First-principles data

AlInMgO<sub>4</sub> (R3m, no. 160), uniaxial strain ε = -2.4% along [0001]
functional: PBEsol
mean transverse strain: 0.747 %

MnNbP2 (P-3m1)
functional: MACE-MPA-0 (machine-learned potential)
lowest optical phonon at the zone centre (negative if imaginary): 180.6 cm⁻¹